First-principles data

- PtGeSeS2 (space group C2/m): r2SCAN + SOC (remark: The undoped crystal's own electrons and holes change the coefficient by 10 μV/K or more up to 10¹⁸ per cm³ at 900 K, and the second set's often at heavier doping and lower temperature too. Those values hang on the gap, and on giving electrons and holes the same relaxation time. r2SCAN usually makes a gap too narrow. HSE06 gives these bands a gap of 1.72 eV) intrinsic Seebeck coefficient at 600 K with DOS scattering -800 μV K⁻¹, intrinsic Seebeck coefficient at 900 K with DOS scattering -563 μV K⁻¹